Ge3Hf3N4O6 (Amm2) by MACE-MPA-0+D3(BJ) (machine-learned potential) → B0 150 GPa